DFT results

Crystal, System, Method, Remark, Bader charge of the attacked Ge [e], Bader charge of the leaving Ge [e], Bader charge of the molecule's N [e], Bader charge of the transferred H [e]
GeSe (amorphous), "reaction Ge-Ge + NH3 → Ge-NH2 + H-Ge of one molecule with one Ge-Ge bond, molecule next to the bond, unreacted, typical Ge–Ge bond of 2.47 Å (attacked Ge: 2 Se, 2 Ge, leaving Ge: 2 Se, 2 Ge at 91°, 102°, 151° to the bond)", r2SCAN+rVV10, a learned potential made the glass, 0.69, 0.53, -1.29, 0.44